Crystal  Space group  Case  Method  Remark  Result  experiment
monoclinic Zr$_2$PtNiGe$_4$  Pm  Sb-on-Ge substitution (next to 2 Ni and 1 Pt), 1-in-16 replacement  DFT-PBEsol  -  cell parameter a 5.723 Å; unit-cell edge length b 3.780 Å; c-axis length 6.403 Å; average distance from the impurity site to the 3 nearest atoms 2.570 Å; per-atom volume change ΔV/V$_0$ 1.850 %  -
tetragonal ordered Cs$_{0.5}$Li$_{0.5}$Cl(001) surface  P4/nmm  9.4 Å thick film  DFT-PBEsol  -  EA 1.0 eV  -
orthorhombic Ni$_3$Cu$_2$Ga(100) surface  Cmmm  7.3 Å thick film  HSEsol+SOC  -  vacuum work function 4.8 eV  -
Ti6Ga2C  Fm-3m  (111) surface, 14.0 Å film  DFT-r2SCAN  -  density of states within about 0.2 eV of the Fermi energy 0.784 states/eV per atom; largest atomic spin magnetic moment 0.846 Bohr magnetons  -
CrWNb₂C₂  P4mm  (110) face, 11.1 Å thin film  DFT (LDA)  doubtful: it includes the strain energy of another functional's geometry  surface energy per unit area 2.6 J m⁻²  -
tetragonal CsMg$_4$As$_3$  P4/mmm  Ge-on-As substitution (8-fold site), 1-in-12 replacement  AM05  doubtful: it includes the strain energy of another functional's geometry  substitution energy 1.7 eV  -
gray As  R-3m  substitutional Sn impurity, 1-in-54 replacement  r2SCAN+rVV10  doubtful: it includes the strain energy of another functional's geometry  substitution energy -0.2 eV  -
monoclinic Pd$_5$Sn(100) surface  C2/m  4.1 Å thick film  DFT-r2SCAN  -  surface energy per unit area 1.7 J m⁻²  -
tetragonal Ta$_3$Mn  P4/mmm  -  DFT-r2SCAN  -  cell parameter a 3.125 Å; c-axis length 6.617 Å  -
orthorhombic FePd$_2$Mn$_3$Ni$_9$  Imm2  -  PET-OMat-S (machine-learned potential)  -  bulk modulus B 158 GPa  -
rhombohedral Ru$_2$Rh$_2$Co$_3$(11-20) surface  R3m  6.5 Å thick film  vdW-DF2  doubtful: it includes the strain energy of another functional's geometry  surface energy per unit area 1.8 J m⁻²  -
orthorhombic Pb$_3$O$_4$  Pbam  P-on-O substitution (3-fold site), 1-in-16 replacement  r2SCAN+rVV10  doubtful: the moment doesn't fit the electron count, so bands are partly filled on this k-mesh  computed widest band gap in the vicinity of the Fermi level 0.562 eV; computed ε(lowest unoccupied) − ε(highest occupied) 0.000 eV  Pb3O4 (P42/mbc): band gap 2.1 eV (n-type)
monoclinic ordered MgHf$_{0.5}$Ti$_{0.5}$N$_2$  P2/m  Zr-on-Hf substitution, 1-in-4 replacement  DD-r2SCANH  -  computed widest band gap in the vicinity of the Fermi level 1.538 eV; computed ε(lowest unoccupied) − ε(highest occupied) 1.538 eV  -
monoclinic Ti$_4$Ge$_2$SnPb  P2/m  -  AM05  -  density of states within about 0.4 eV of the Fermi energy 0.691 states/eV per atom  -
hexagonal HfNiP  P-6m2  Fe-on-Ni substitution, 1-in-12 replacement  DFT-r2SCAN  -  substitution energy 1.3 eV  -
KAuCl2  P63/mmc  -  MS1  -  computed lowest direct bandgap 3.988 eV  -